RPBE ΔSCF on r2SCAN+rVV10 geometries gives a surface Ta atom (bonded to 5 N, and to F of the adsorbate; 0.5 Å below the adsorbate-free surface's top heavy atom; one of 3 alike) beside reacted ClF3 (split into Cl (on Ta) and 3 × F (on Ta)) on clean, distorted cubic TaN(100) surface (surface coverage 0.65 nm⁻²) (remark: its lab check passed, but had no case like this; the thin slab distorts; the surface is metastable, as it has a lower form; the slab is probably too thin, so it may be 0.4 eV off; its calibration, in a metal, may not carry over; other products may be lower) a core-level Ta 4f7/2 binding energy (from the Fermi level, calibrated to one measured line) of 24.18 eV.